First-principles data

At the rVV10 level, alpha-krypton difluoride (2 GPa) shows a lowest optical phonon frequency at Γ (imaginary shown as negative) of 168.2 1/cm.
At the PET-OMAD-S (machine-learned potential) level, In3B2As2Sb3 (Cm) shows a lowest optical phonon frequency at Γ (imaginary shown as negative) of 38.07 1/cm.
At the PBEsol level, cubic ScSn2TaO6 (No. 225) shows a lowest optical phonon frequency at Γ (imaginary shown as negative) of -184.3 1/cm, an orientationally averaged electronic relative permittivity εr,∞ of 7.852, an orientationally averaged refractive index in the long-wavelength limit of 2.802 and a refractive index difference ne − no of 0.000.
According to PBEsol+D3(BJ), montroydite (mercury(II) oxide) (remark: doubtful: it relaxed to a cell whose proportions differ from the given one's by over 8%) has a lowest optical phonon frequency at Γ (imaginary shown as negative) of 42.45 1/cm.
According to PBEsol, tetragonal Mg2ZnS2Se (No. 107) has a lowest optical phonon frequency at Γ (imaginary shown as negative) of -67.84 1/cm, an onset of the high-absorption region (α ≥ 10/μm) of 3.101 eV, a reflectivity R(λ = 589 nm) of 26.05 %, a n(589 nm) of 3.077, an absorption index k at 589 nm of 0.146 and a n(193 nm) of 2.390.
At the PBEsol level, rhombohedral Hf5ZrSe3 (No. 146) shows a lowest optical phonon frequency at Γ (imaginary shown as negative) of 95.77 1/cm.
According to SevenNet-l3i5 (machine-learned potential), tetragonal MnFeCoPd (No. 119) (remark: not the ground state) has a lowest optical phonon frequency at Γ (imaginary shown as negative) of 97.51 1/cm.
At the PET-OMat-S (machine-learned potential) level, orthorhombic Fe2Ni5Pd5 (No. 25) (ordered Pmm2 structure with 67% unlike-atom pairs) shows a lowest optical phonon frequency at Γ (imaginary shown as negative) of 82.09 1/cm.
According to MACE-MPA-0+D3(BJ) (machine-learned potential), C5H5N3O (P-1) (at 2 GPa) has a lowest optical phonon frequency at Γ (imaginary shown as negative) of 69.93 1/cm.
At the LDA level, hexagonal La2O2S (P-3m1) shows a lowest optical phonon frequency at Γ (imaginary shown as negative) of 110.3 1/cm.
According to PBEsol+D3(BJ), hexagonal strontium digallide (No. 191) (+1.5% uniaxial strain parallel to [1-100]) has a lowest optical phonon frequency at Γ (imaginary shown as negative) of 73.80 1/cm.
At the MACE-MPA-0 (machine-learned potential) level, monoclinic In2MnZr2S6 (No. 12) shows a lowest optical phonon frequency at Γ (imaginary shown as negative) of 29.48 1/cm.
According to PET-OMAD-S+D3(BJ) (machine-learned potential), LiHTe (Pmc21) has a lowest optical phonon frequency at Γ (imaginary shown as negative) of -100.7 1/cm.
At the PET-MAD-S 1.6 (machine-learned potential) level, Sn6Si3C (R3m) shows a lowest optical phonon frequency at Γ (imaginary shown as negative) of 29.67 1/cm.
At the SevenNet-l3i5 (machine-learned potential) level, TaNi5 (P4/mmm) shows a lowest optical phonon frequency at Γ (imaginary shown as negative) of 96.21 1/cm.
At the HSE06+D3(BJ) level, monoclinic C3H3IN2O3 (No. 11) (1.5 GPa) shows a lowest optical phonon frequency at Γ (imaginary shown as negative) of 41.17 1/cm.
According to PET-OMat-S (machine-learned potential), monoclinic Sr2Mg2ZnGa3Si4 (No. 8) has a lowest optical phonon frequency at Γ (imaginary shown as negative) of 71.70 1/cm.
According to MACE-MPA-0 (machine-learned potential), monoclinic PdSnBiSb (No. 6) (remark: doubtful: it relaxed to a cell whose proportions differ from the given one's by over 8%) has a lowest optical phonon frequency at Γ (imaginary shown as negative) of 20.05 1/cm.
According to PET-OMat-S (machine-learned potential), rhombohedral Pd6Te (No. 166) has a lowest optical phonon frequency at Γ (imaginary shown as negative) of 72.84 1/cm.
According to rVV10, triclinic C3H6Cl6Si3 (No. 2) has a lowest optical phonon frequency at Γ (imaginary shown as negative) of 39.58 1/cm.
At the PBEsol level, trigonal Co5Pd (No. 164) shows a lowest optical phonon frequency at Γ (imaginary shown as negative) of 72.68 1/cm.
At the PET-MAD-S 1.6 (machine-learned potential) level, InGa5AsBi5 (P3m1) shows a lowest optical phonon frequency at Γ (imaginary shown as negative) of 23.35 1/cm.
At the PBEsol level, monoclinic Mg2SnCdS4 (No. 12) shows a lowest optical phonon frequency at Γ (imaginary shown as negative) of 70.40 1/cm, an orientationally averaged electronic relative permittivity εr,∞ of 9.253 and an orientationally averaged refractive index in the long-wavelength limit of 3.042.
At the EAM (force field) level, rhombohedral Mg4Pt2PdAg (No. 166) shows a lowest optical phonon frequency at Γ (imaginary shown as negative) of 65.47 1/cm.
According to HISS, tetragonal RhPdBi (No. 129) has a lowest optical phonon frequency at Γ (imaginary shown as negative) of 54.61 1/cm.
At the PBEsol level, HgCdSTe (R3m) (+1% biaxial strain in the (0001) plane) shows a lowest optical phonon frequency at Γ (imaginary shown as negative) of 24.41 1/cm.
According to MACE-MPA-0 (machine-learned potential), rhombohedral ordered CaAuSi0.75Ge0.25 (No. 146) has a lowest optical phonon frequency at Γ (imaginary shown as negative) of 34.28 1/cm.
At the r²SCAN level, tetragonal magnesium boron nitride (No. 123) shows a lowest optical phonon frequency at Γ (imaginary shown as negative) of 152.2 1/cm.
At the HSE06+D3(BJ) level, C10H8Br2Fe (P21) (at 4 GPa) shows a lowest optical phonon frequency at Γ (imaginary shown as negative) of 48.50 1/cm.
According to LDA, tetragonal Mn2IrNi3Ga2 (No. 115) has a lowest optical phonon frequency at Γ (imaginary shown as negative) of 122.0 1/cm.
According to PET-MAD-S 1.6 (machine-learned potential), tetragonal ordered Cs0.5K0.5GaPb (No. 99) (remark: doubtful: it relaxed to a cell whose proportions differ from the given one's by over 8%) has a lowest optical phonon frequency at Γ (imaginary shown as negative) of 13.29 1/cm.
At the r²SCAN level, tetragonal ZrSiC2 (No. 115) shows a lowest optical phonon frequency at Γ (imaginary shown as negative) of 236.5 1/cm.